MACE-MPA-0 (machine-learned potential) run on Mg4S2SeTe (P3m1), -2% isotropic strain within the (0001) plane finished: strain energy Es = 4.940 meV per atom, average of the two in-plane principal stresses (tension taken as positive) = -1.489 GPa
SevenNet-l3i5 (machine-learned potential) run on SmB5C (P4mm), -0.5% biaxial strain in the (001) plane finished: strain energy Es = 0.553 meV per atom, average of the two in-plane principal stresses (tension taken as positive) = -1.800 GPa
r2SCAN meta-GGA run on Zn7CuO8 (P4/mmm), +2% (110) biaxial strain, out-of-plane dimension fixed (remark: doubtful) finished: strain energy Es = 10.21 meV per atom
r2SCAN meta-GGA run on Cs2K2Zn4Sb3P (Cm), +2.4% uniaxial strain along [001], other dimensions held finished: strain energy Es = 4.436 meV per atom, uniaxial stress (tension positive) = 1.897 GPa
MACE-MPA-0 (machine-learned potential) run on Ni4Cu3 (I4/mmm), +1.5% biaxial strain in the (001) plane, other dimensions held finished: strain energy Es = 5.304 meV per atom, average of the two in-plane principal stresses (tension taken as positive) = 4.792 GPa
DFT (PBEsol) run on inverse perovskite Ti3InN, under uniaxial strain of -1.6% in the [001] direction finished: strain energy Es = 0.138 meV per atom, uniaxial stress (tension positive) = -0.977 GPa
r²SCAN+rVV10 run on GeSb4Se7 (P-3m1), +1.5% axial strain along [1-100] at fixed cross-section finished: strain energy Es = 1.693 meV per atom, uniaxial stress (tension positive) = 1.401 GPa
MACE-MPA-0 (machine-learned potential) run on Ba4BiO6 (R-3c), +2.4% (10-10) biaxial strain, out-of-plane dimension fixed finished: strain energy Es = 11.04 meV per atom, average of the two in-plane principal stresses (tension taken as positive) = 3.499 GPa
MACE-MPA-0 (machine-learned potential) run on Ta5VCr2 (I4/mmm), +4.5% isotropic strain within the (110) plane finished: strain energy Es = 60.09 meV per atom, average of the two in-plane principal stresses (tension taken as positive) = 12.13 GPa
PET-MAD-S 1.6 (machine-learned potential) run on Zn3N2 (zinc nitride) (Fmmm), under uniaxial strain of -2.4% in the [001] direction finished: strain energy Es = 6.781 meV per atom, uniaxial stress (tension positive) = -7.998 GPa
DFT (PBEsol) run on CaPt2GaPb (P4/nmm), -0.8% isotropic strain within the (001) plane (remark: doubtful) finished: strain energy Es = 0.710 meV per atom
DFT-LDA run on Cu3Au-type Pd3Sn, -3% isotropic strain within the (001) plane finished: strain energy Es = 23.13 meV per atom, average of the two in-plane principal stresses (tension taken as positive) = -8.907 GPa
r2SCAN meta-GGA run on GaBPAs (R3m), +2.4% biaxial strain in the (0001) plane finished: strain energy Es = 13.94 meV per atom, average of the two in-plane principal stresses (tension taken as positive) = 5.304 GPa
PET-OMat-S (machine-learned potential) run on TiCo4Al3 (P4/mmm), +1.2% isotropic strain within the (110) plane finished: strain energy Es = 3.278 meV per atom, average of the two in-plane principal stresses (tension taken as positive) = 3.544 GPa
DFT (PBEsol) run on Nb3CoNi2Si3 (P3m1), -1% biaxial strain in the (0001) plane finished: strain energy Es = 2.770 meV per atom, average of the two in-plane principal stresses (tension taken as positive) = -2.788 GPa
MACE-MPA-0 (machine-learned potential) run on BaSr3Pt4Te4 (C2/m), -1% uniaxial strain along [010] finished: strain energy Es = 0.418 meV per atom, uniaxial stress (tension positive) = -0.487 GPa